DFT results

[r2SCAN+rVV10] Ge(110) with a monolayer of H (one on each outermost Ge atom), etch step (*Ge)(*GeH)2Ge(OCH3) + HCl(g) → (*Ge)(*GeH)GeCl(OCH3) + *GeH2 (HCl breaking the Ge-Ge chain bond), periodic slab with a lateral area of 1.36 nm²: d(Ge–Cl) of the new bond in the product = 2.22 Å, d(Ge–H) of the new bond in the product = 1.54 Å
[r²SCAN] MgZn3Se4 in P-43m, #215, Sn-for-Zn substitution, ordered phase of the alloy: Bader charge of the Sn atom in charge state +2 = 1.34 e, Bader charge of the Sn atom in charge state +1 = 1.07 e, Bader charge of the Sn atom in charge state 0 = 0.91 e